When Pd4In3Ca [Im-3m, no. 229] is calculated with PBEsol (remark: doubtful), the energy relative to the composition-weighted average of CaPd and InPd in their Pm-3m forms is -36.30 meV/atom.